{"formula": "interface between VPd₂ and InGaAs₂(110)", "xc": "r2SCAN meta-GGA", "interface energy [J/m²]": 0.37}
{"formula": "VNi₃(101)/La₂Hf₂O₇(110) interface", "xc": "r2SCAN+rVV10", "remark": "this method failed a lab check: work of separation", "work of separation [J/m²]": 1.59}